[LAK] orthorhombic PtZrGe (Pnma, no. 62), (001) biaxial strain, ε = +1%: density of states within about 0.4 eV of the Fermi level = 0.236 states/eV per atom
[r²SCAN] rhombohedral Ga4V8BC3 (R3m, no. 160), (0001) biaxial strain, ε = -1.6%: density of states within about 0.4 eV of the Fermi level = 0.473 states/eV per atom, energy relative to the unstrained cell = 6.981 meV/atom, mean in-plane stress, positive in tension = -6.169 GPa
[rev-vdW-DF2] monoclinic TiIn2Te3 (P2_1/m, no. 11): density of states within about 0.4 eV of the Fermi level = 0.562 states/eV per atom
[HSE06] monoclinic Sn2Au5Cu5 (P2, no. 3): density of states within about 0.4 eV of the Fermi level = 0.233 states/eV per atom
[rMS-RPBEl] orthorhombic GaCu3Pd4 (Cmmm, no. 65), Cmmm atomic arrangement with 42% mixed pairs: density of states within about 0.4 eV of the Fermi level = 0.264 states/eV per atom
[HSE06] rhombohedral Al3Se3S (R-3m, no. 166): density of states within about 0.4 eV of the Fermi level = 0.230 states/eV per atom
[WC] orthorhombic HgCuAgGeSe4 (Ama2, no. 40), -2.4% [100] uniaxial strain: density of states within about 0.4 eV of the Fermi level = 0.381 states/eV per atom
[GGA-PBEsol] orthorhombic Sn2Rh (Pnma, no. 62): density of states within about 0.4 eV of the Fermi level = 0.477 states/eV per atom, energy relative to the Fddd structure = 71.80 meV/atom
[HSE06] cubic MnTi7Ta4Hf4 (P-43m, no. 215): density of states within about 0.4 eV of the Fermi level = 1.030 states/eV per atom
[r²SCAN] orthorhombic FeMnWReTa4 (Pmm2, no. 25): density of states within about 0.4 eV of the Fermi level = 0.561 states/eV per atom, spin polarisation near the Fermi level = 16.84 %, largest spin moment on one atom = 1.798 μB
[HSE06] PdSiTe (Pca21), +1% biaxial strain in the (100) plane (remark: doubtful: the average over energy may be far from the value at the Fermi level itself, and can even change the other way): density of states within about 0.4 eV of the Fermi level = 0.135 states/eV per atom
[r²SCAN] cubic Cu3Mn4LuO12 (Im-3, no. 204): density of states within about 0.4 eV of the Fermi level = 0.201 states/eV per atom, spin polarisation near the Fermi level = 11.31 %, largest spin moment on one atom = 2.958 μB